Computed values

amorphous In-Ga oxide (In:Ga = 3:1), In atom (bonded to 5 O at 2.02 to 2.26 Å), defect-free, quenched sample 6
functional: HSE06 on r2SCAN geometries
remark: such values missed their lab check, which had only other elements; a learned potential made the glass
quadrupole coupling C_Q of ¹¹⁵In: -394 MHz